Calculated properties

DFT (r2SCAN) run on TaNb2WRu2 (P4mm), +1.5% biaxial strain in the (110) plane finished: strain normal to the (110) plane = -1.538 %
DFT (PBE) run on AuInZr2O6 (Pmm2) finished: computed smallest direct gap = 1.192 eV